Computed values

1. Hf₄C₃N, thin film exposing the (110) face, ≈11-Å-thick layer, film plane {100} in the underlying cubic frame, outermost C exchanged for O: HSE06 work function 2.7 eV
2. (110)-oriented MgPtNiAl surface [F4̄3m], 8.5 Å thick: PBEsol work function 4.4 eV